r²SCAN predicts that RbCu₂I₃ [Cmcm, orthorhombic] has a crystal density of 4.73 g/cc, an energy relative to the most stable decomposition products of 9 meV atom⁻¹ and an atomisation energy per atom of 2.76 eV per atom.

HSE gives TbLu3Br6 [P2/m] (remark: 4f levels left out) a calculated energy band gap of 1.2 eV.

r²SCAN predicts that HfNi4Ag [F-43m] has an atomic volume of 13 Å^3/atom.

r²SCAN predicts that a neutral In monovacancy (V_In) in Sm₃IrIn₅ [P6̄2m, hexagonal] (remark: 4f moments left out) has a vacancy-induced change in total magnetic moment of 0.00 Bohr magnetons.

r2SCANh gives Cs2GaTaSe4S [C2] an atomic volume of 33 Å^3/atom.

HSE predicts that Ca₂YGa₃HfSi₂O₁₄ [C2, monoclinic] has a net spin moment of 0.0 Bohr magnetons per atom.

r²SCAN gives Zr₂TaSi [P4₂/n, tetragonal] a bulk modulus B_0 of 140 GPa.

r²SCAN predicts that BiAlTeO₆ [P312, trigonal] has an E_f of -1.8 eV per atom.

r²SCAN predicts that a ScHf₃O₆(2 0 1) slab [Cmm2, orthorhombic] has an E_surf of 1.4 J/m^2.

r²SCAN predicts that Ba4Hf4O11(O2) [Immm] has an E_f of -3.4 eV per atom.

r2SCAN+rVV10 predicts that YGaF6 [R-3] has a shear elastic modulus of 26 GPa and an E-modulus of 57 GPa.

DD-r2SCANH with spin-orbit coupling predicts that LiCa₃YMg₃SeS₇ [R3m, rhombohedral] has a DD-r2SCANH minimum direct gap minus fundamental gap of 0.00 eV.